When Mg4TaNbN6 (Cm) (+1.6% biaxial strain in the (100) plane) is calculated with optB86b-vdW, the calculated lowest direct band-gap energy E_dir is 2.929 eV. When ordered Ba0.2Sr0.2Ca0.6Te (Cm) is calculated with AM05, the calculated lowest direct band-gap energy E_dir is 1.965 eV. We ran CAM-B3LYP on 2H-Si (-1.5% biaxial strain in the (0001) plane) and found that its calculated lowest direct band-gap energy E_dir is 4.829 eV, its total energy per atom referenced to zero strain is 7.714 meV atom⁻¹ and its mean in-plane stress σ_∥ (positive = tensile) is -4.035 GPa. In experiments on unstrained Si (phase not stated), the smallest direct gap is 3.4 eV (4.2 K, at Γ point). When SnAg2MgS4 (I-4) is calculated with HSE06 hybrid DFT, the calculated lowest direct band-gap energy E_dir is 1.965 eV. We ran HSE06 hybrid DFT on Hf2N2Se (P6_3/mmc) (on the lattice of Hf2N2S) and found that its calculated lowest direct band-gap energy E_dir is 2.654 eV. When ordered Mg0.25Cd0.5Hg0.25S (I-42m) (+0.5% biaxial strain in the (001) plane) is calculated with r²SCAN+D4, the calculated lowest direct band-gap energy E_dir is 1.582 eV. When GaAuTe2 (I-42d) (on the lattice of AuAlTe2) is calculated with HSE06 hybrid DFT, the calculated lowest direct band-gap energy E_dir is 0.261 eV. When FeB2 (Pnma) (at 15 GPa) is calculated with PBE0, the calculated lowest direct band-gap energy E_dir is 2.086 eV.